Calculated properties

indium gallium aluminum nitride (In$_{3}$GaAl$_{2}$N$_{6}$) (space group No. 5), (100)-oriented surface, 14.9 Å film by r2SCAN meta-GGA → ionization potential (IP) 5.37 eV
ZrTa2NbN4 (space group P-6m2), neutral H interstitial, 32-atom cell by r2SCAN meta-GGA → electronic DOS in a window of about ±0.4 eV centered on the Fermi energy 0.232 states/eV per atom
ZrLi$_{2}$Na$_{2}$S$_{3}$O (space group No. 8) by MACE-MPA-0+D3(BJ) (machine-learned potential) → ΔH$_{f}$ -1.73 eV/atom
PtTeCl$_{2}$, neutral tellurium vacancy (V$_{\mathrm{Te}}$) in a sheet, 32-atom cell by r2SCAN+D3(BJ)-ATM (remark: doubtful) → ionization potential (IP) 6.95 eV